* ordered Ba0.25Sr0.75O in No. 38: r2SCAN (remark: doubtful: the cell and its end members may not have kept one structure) E_mix (ref. BaO and SrO, both P42/mnm) 8.011 meV/atom